Calculated properties

The (0001) surface plane of Ba10Al3Ge7 (barium aluminum germanide) (space group P63/mcm, #193) (terminated by a half layer of Ba over 3 Ba) was studied in DFT-r2SCAN, where its direction-averaged surface stress (tensile positive) equals 0.4 N/m.